First-principles data

Q: What does DD-PBE0 give for ordered Sc0.5Al0.5N in P4/mmm, no. 123 (at 6 gigapascals)?
A: The calculated Eg^dir is 1.308 eV.